Simulation summary

Formula	Symmetry	Case	Method	Remark	Result
a-Si3N4 slab carrying 4.3 F and 4.3 NH per nm² of surface	-	etch step (*N)2SiF2 + FNO(g) → (*N)SiF3 + *N(NO) (FNO breaking the Si-N back bond; once the site has reacted with 1 HF), Si site with initial bond lengths Si-F 1.58, 1.58 Å and Si-N 1.72, 1.74 Å, breaking the 1.72 Å bond, 1.16 nm² cell	r²SCAN+rVV10	its edge-sharing tetrahedra may be unusually reactive; one patch of a glass that a learned potential made; one site of one small amorphous model; the surface is metastable, as it has a lower form	change in the cell's outward dipole (with the products adsorbed, from the surface before the step) -0.27 e Å
hexagonal La2O3	P-3m1	interstitial F, in the growth that favours it most, with chemical potentials relative to the elements of -3.82 eV for F	r²SCAN with HSE06 band edges	a lower state may be missing; not checked against measurements	formation energy with Fermi level at valence band top (charge -1) 3.01 eV; formation energy with Fermi level in mid gap 0.37 eV
HF2⁻-induced splitting of the Si–N bond of the water-solvated silicon nitride cluster Si(NH2)(OH)2-NH2	-	extra explicit waters: 3, etchant: 1 M, mechanism: associative	ωB97M-V/SMD//B3LYP-D4	this method missed its lab check; ωB97M-V's Si-N barriers are far below those from measured etch rates	gas-phase electronic part of the Gibbs energy barrier at 25 °C -36.3 kJ/mol; continuum solvation part of the Gibbs energy barrier at 25 °C -2.8 kJ/mol; zero-point part of the Gibbs energy barrier at 25 °C 22.8 kJ/mol; thermal enthalpy part of the Gibbs energy barrier at 25 °C -3.0 kJ/mol; entropic (-TΔS) part of the Gibbs energy barrier at 25 °C 57.4 kJ/mol
Mg2BaSi2	I4/mmm	after r2SCAN structural relaxation	r2SCAN meta-GGA	-	mean Fermi velocity 5.11 ×10⁵ m/s
Ge-substituted Zn0.67Mg0.33O in the zinc blende structure, 2.08% of cation sites, charge-balanced by empty cation sites (2.08% of cation sites)	-	σ = 0, single SQS configuration, Zn30Mg16GeO48	HSE06 on r²SCAN+rVV10 geometries	not checked against measurements	highest filled level relative to the wurtzite phase's (aligned at the anions) 0.04 eV; lowest empty level relative to the wurtzite phase's (aligned at the anions) -0.14 eV
Gd-substituted polar orthorhombic HfO2 with Gd on 12.5% of cation sites and 3.12% of the O sites vacant to compensate it	-	σ = 0, single SQS configuration, Hf28Gd4O62	HSE06 hybrid DFT	not checked against measurements	Hill bulk modulus 199 GPa; Hill shear modulus 92 GPa
a Si dangling bond (backed by two Si and one O) near the interface of La-doped HfO2/SiO2 on Si(001)	-	0.5 Å into the Si from interface 1, the upper (001) face of Si against SiO2, total charge 0, reaction: Si• + H2 → Si-H + H	LC-ωPBE + transition-state theory with a kT/h prefactor	one path at one site in one model; the released atom ends up bonded, not free; may include a change elsewhere in the stack; the same calculation in HSE06 missed its lab check	log10 of the zero-point-corrected forward rate per second (at 125 °C) 2.9; log10 of the zero-point-corrected forward rate per second (at 400 °C) 7.2
H loss from CH2CHC* to give CHCHC* and H* on Si-terminated C49-TiSi2(021) (a axis shortest, b axis longest)	-	-	harmonic transition-state theory on RPBE//rev-vdW-DF2	-	log10 of the forward rate constant in s⁻¹ (200 °C) 3.1; log10 of the forward rate constant in s⁻¹ (300 °C) 4.8; log10 of the forward rate constant in s⁻¹ (400 °C) 6.0; log10 of the backward rate constant in s⁻¹ (300 °C, per site at unit coverages) 2.9
ZrHfO4	Cmmm	fluorine replacing oxygen (F_{O}), site 4g, first coordination shell of 1 Hf and 2 Zr, d_avg = 2.10 Å, growth conditions minimizing the formation energy, μ_F = -4.97 eV and μ_O = -5.42 eV with the elemental references set to zero	r²SCAN with HSE06 band edges + a polaron self-interaction correction	the host itself is unstable; the chemical potentials are unsure; not checked against measurements	formation energy with Fermi level at valence band top (charge 0) 0.60 eV
Ti-doped tetragonal Hf0.5Zr0.5O2 (P42/nmc) with 6.25% of the cation sites substituted	-	σ = 0, single SQS configuration, Hf15Zr15Ti2O64	DFT-LDA	not checked against measurements	shortest edge of the pseudocubic cell 5.006 Å; middle edge of the pseudocubic cell 5.010 Å; longest edge of the pseudocubic cell 5.105 Å
gaseous IrOCl	-	name: chlorooxoiridium	PBE0-D3(BJ)//ωB97X-D3(BJ)	not checked against measurements; a ground state's spin is unsure	adiabatic electron affinity 2.66 eV; anion vertical detachment energy 2.79 eV
reaction RhF2(OH)(g) + e⁻ → RhF(OH)⁺(g) + F(g) + 2e⁻	-	-	CCSD(T)//ωB97X-D3(BJ)	not checked against measurements	thermochemical threshold energy at 0 K 12.98 eV
Na2Si2O5 in the amorphous state	-	reaction Si-O + H2O → Si-OH + H-O of one molecule with one Si-O bond, at one 1.57 Å bond between the attacked Si (bonded to 4 O) and the leaving O (bonded to 1 Si and 3 Na, at 92°, 100° and 147° to the bond), selected for its low transition state	rev-vdW-DF2 on r²SCAN+rVV10 geometries	not checked against measurements; a learned potential made the glass; other bonds change too; the search is unsure in glasses with a metal	energy of the molecule beside the bond before it reacts (relative to the free gas and the empty glass) -0.53 eV
gaseous NbO⁻	-	triplet, anion of: niobium monoxide	ωB97M-V//ωB97X-D3(BJ)	the singlet is spin-contaminated, so the true gap is probably about twice this	electronic energy of the singlet relative to the triplet 0.37 eV
amorphous oxide with a metal composition of In:Ga:Zn = 10:1:1	-	In atom (bonded to 5 O; to 6 O without the defect; 2.36 Å from the defect) at an O vacancy holding one H (charge +1; as H on metal; the missing O was bonded to 3 In; nearest metals In at 2.1 Å, In at 2.3 Å, In at 2.4 Å, In at 2.9 Å and Zn at 3.2 Å)	r2SCAN meta-GGA	not checked against measurements; a learned potential made the glass; without the cell's charged background, about 0.2 eV higher per unit of positive charge; with the core hole its sign may differ	initial-state In 1s binding-energy shift (relative to its element's mean in the defect-free film) 0.36 eV; initial-state In 1s binding-energy shift (relative to the same atom without the defect) 0.54 eV
breakdown of CH3C(CH3)(O)NC(CH3)N already adsorbed on copper (111) into CH3C(CH3)O* and CH3C(N)N*	-	-	harmonic transition-state theory on r²SCAN+rVV10//rev-vdW-DF2	the same calculation in rev-vdW-DF2 missed its lab check on barriers	log10 of the forward rate constant in s⁻¹ (200 °C) 4.0; log10 of the forward rate constant in s⁻¹ (300 °C) 5.7; log10 of the forward rate constant in s⁻¹ (400 °C) 6.9; log10 of the backward rate constant in s⁻¹ (300 °C, per site at unit coverages) 10.9
polar orthorhombic (Pca21) Hf0.5Zr0.5O2 with In on 12.5% of the cation sites and Ta on 12.5% of the cation sites	-	stress-free, one quasi-random Hf12Zr12In4Ta4O64 cell, uniform polarization reversal with the polar and spacer layers swapping roles	r2SCAN meta-GGA	the same calculation in r2SCAN+rVV10 missed its lab check; real films switch at far lower fields	intrinsic coercive field from the path's steepest slope (forward) 16.9 MV/cm; intrinsic coercive field from the path's steepest slope (backward) 12.2 MV/cm
GaN	-	zinc replacing gallium (Zn_{Ga}), charge 0, spin 1/2, about Cs symmetry, nucleus: Ga with 4 N at 1.93 to 1.95 Å, 1.94 Å from the atom with the most spin, mean of 2 alike	HSE06 hybrid DFT	the isotropic part lacks core polarization	principal ⁶⁹Ga hyperfine value (smallest in size) -87.5 MHz; principal ⁶⁹Ga hyperfine value (middle in size) -93.2 MHz; principal ⁶⁹Ga hyperfine value (largest in size) -94.0 MHz
breakup of free HN3⁺ into the NH⁺ fragment ion and its neutral partner N2	-	parent molecule: hydrazoic acid	ωB97M-V//ωB97X-D3(BJ)	not checked against measurements; a ground state's spin is unsure	dissociation energy at 0 K 3.47 eV
SiH3/Mo3Si(110) adlayer system with Si termination	-	1.35 nm² of surface per periodic cell	optB88-vdW//rev-vdW-DF2	not checked against measurements; at best metastable in rev-vdW-DF2	mean formation energy per adsorbate (8.9 per nm², against SiH4(g) and H2(g)) -0.14 eV
the gas-phase dissociation dmp → (CH3)2NCH2CH2CH + H	-	parent molecule: 3-dimethylaminopropyl radical	B2GP-PLYP-D3(BJ)//ωB97X-D3(BJ)	not checked against measurements; a ground state's spin is unsure	bond dissociation energy at 0 K 4.56 eV
GaN (space group P63mc) doped with 2.7×10²¹ cm⁻³ Si (6.25% of the N sublattice)	-	periodically repeated neutral dopants, lattice constants fixed at the undoped r2SCAN values, no SOC	r2SCAN meta-GGA	not checked against measurements; the valence band edge is ill-defined	shift on doping of the lowest level into which the valence band edge splits (majority spin) -0.156 eV; spectral weight of the lowest level into which the valence band edge splits (majority spin) 65 %; shift on doping of the second-lowest level into which the valence band edge splits (majority spin) 1.756 eV; spectral weight of the second-lowest level into which the valence band edge splits (majority spin) 21 %
dissociative electron attachment to gas-phase AlHI2 yielding AlI2⁻ + H	-	-	ωB97M-V//ωB97X-D3(BJ)	not checked against measurements	thermochemical threshold energy at 0 K 0.67 eV
amorphous In-Ga-Zn oxide (In:Ga:Zn = 3:1:1)	-	defect-free, quenched sample 2	LAK ΔSCF on r²SCAN geometries	such values missed their lab check; a learned potential made the glass	change in the mean binding-energy difference O 1s less In 3d (relative to crystalline In2O3) -0.07 eV; change in the mean binding-energy difference O 1s less Ga 2p (relative to crystalline β-Ga2O3) -0.43 eV; change in the mean binding-energy difference O 1s less Zn 2p (relative to crystalline ZnO) -0.47 eV
Si-doped tetragonal HfO2 (P42/nmc) with 6.25% of the cation sites substituted	-	coherent with the (111) plane of the polar phase at -2% biaxial strain, in its own most stable orientation, one SQS supercell (Hf30Si2O64)	r²SCAN+rVV10	the tetragonal cell is distorted, and is tetragonal only on average	mean Born effective charge of Si 3.90 e; mean Born effective charge of Hf 5.15 e; mean Born effective charge of O -2.54 e
densified a-SiO2	-	one N2 molecule	r²SCAN on r²SCAN+rVV10 geometries	not checked against measurements; the glass is a bond-switching model	barrier to permeation (highest point of the easiest path through the glass, relative to the free gas, median over 5 cells) 2.34 eV; barrier to diffusion (highest point of the easiest path through the glass, relative to the lowest site, median over 5 cells) 2.01 eV
CHNH2(a) → NH2(a) + CH(a) on the (110) face of CsCl-prototype RuSi terminated by both Ru and Si	-	-	rev-vdW-DF2	not checked against measurements	reaction energy (each species adsorbed separately) 0.05 eV
R3m InGaZnO4 with 2.78% of the O atoms replaced by Se (1.4×10²¹ cm⁻³)	-	crystal with Ga and Zn in separate layers, periodic array of neutral dopants, site beside 1 Ga and 3 Zn, at the undoped r2SCAN lattice, site symmetry m, no spin-orbit coupling	LAK on r²SCAN geometries	not checked against measurements; another form is close in energy, and other methods may prefer it	number of free carriers per dopant in the host's bands 0.00
a-Ga-Zn-O (cation ratio Ga:Zn = 1:5)	-	Zn atom (bonded to 4 O; 3.93 Å from the defect) at an O vacancy holding two H (charge +2; as one H on metal and a hydroxyl; the missing O was bonded to 4 Zn; nearest metals Zn at 2.1 Å, Zn at 2.2 Å, Zn at 2.3 Å, Zn at 2.8 Å and Zn at 3.7 Å)	r2SCAN meta-GGA	such values missed their lab check; a learned potential made the glass	quadrupole coupling C_Q of ⁶⁷Zn 30.5 MHz; field-gradient asymmetry η 0.25
decomposition of adsorbed SiHN(C(CH3)(NCH(CH3)2))(CH(CH3)2) to adsorbed SiN(C(CH3)(NCH(CH3)2))(CH(CH3)2) and adsorbed H on Co(0001)	-	-	harmonic transition-state theory on optB88-vdW//rev-vdW-DF2	the same calculation in rev-vdW-DF2 missed its lab check on barriers	log10 of the forward rate constant in s⁻¹ (200 °C) 6.8; log10 of the forward rate constant in s⁻¹ (300 °C) 7.8; log10 of the forward rate constant in s⁻¹ (400 °C) 8.4; log10 of the backward rate constant in s⁻¹ (300 °C, per site at unit coverages) 4.7
wurtzite-type ZnS with calcium substituted on 16.7% of the cation sites	-	σ = 0, single SQS configuration, Zn40Ca8S48	HSE06 hybrid DFT	not checked against measurements; functionals disagree widely	electromechanical coupling kt² 4.8 %
zincblende Ga0.75Sc0.25N with 8.33% B cation substitution	-	σ = 0, single SQS configuration, Ga32Sc12B4N48	DFT-LDA	not checked against measurements	lattice constant a 4.484 Å